Calculated properties

| formula | system | theory | remark | relative energy with respect to AbBcBbA BaAcAaB stacking [meV per unit cell] | vdW gap d<sub>vdW</sub> (atomic plane to atomic plane) [angstrom] | electrostatic potential offset between vacuum plateaus (top minus bottom) [mV] | interlayer shear mode of rigid layers [cm-1] | rigid-layer LBM frequency [cm-1] |
|---|---|---|---|---|---|---|---|---|
| bilayer of WSiGeN4 (N-Si-N-W-N-Ge-N from the bottom) on MoSi2N4 in AbBcBbA CbBaBbC stacking | sites lettered from the bottom, anions in capitals, strained to a common lattice | optB86b-vdW | not checked against measurements | 42.83 | 3.118 | -545.7 | 8.3 | 27.6 |